Computed values

vacancy-ordered double perovskite Cs2SnCl6 (space group Fm-3m), +0.75% biaxial strain in the (001) plane by PBEsol+D3(BJ) -> calculated band gap 2.57 eV [expt.: unstrained Cs2SnCl6 (vacancy-ordered double perovskite, Fm-3m): band gap = 3.9 eV]
FeNiB₂ (space group Pmn2₁), [001], [010] shear strain component = +6.75% by PBE -> calculated band gap 0.00 eV
PbZrO₂Se (space group P4/mmm) by HSE06 -> calculated band gap 1.52 eV
Cu3Co (space group P4/mmm) by PBEsol -> calculated band gap 0.00 eV